Computed values

Compound; Space group; Theory; Result
tetragonal Y5Au2Bi; I4/mcm, No. 140; r2SCAN; "interband ε2 (3 eV) 9.0; interband ε2 (5 eV) 7.2"
tetragonal SrYIn2; P4/mmm, No. 123; r2SCAN; "interband ε2 (3 eV) 8.4; interband ε2 (5 eV) 5.3"
hexagonal YFe6Sn6; P6/mmm, No. 191; r2SCAN; "interband ε2 (0.5 eV) 41; interband ε2 (0.75 eV) 46; interband ε2 (1 eV) 34; interband ε2 (1.25 eV) 30; interband ε2 (1.5 eV) 26; interband ε2 (2 eV) 23"
monoclinic NiPt3B2; C2/m, No. 12; r2SCAN; "interband ε2 (3 eV) 14; interband ε2 (5 eV) 8.5"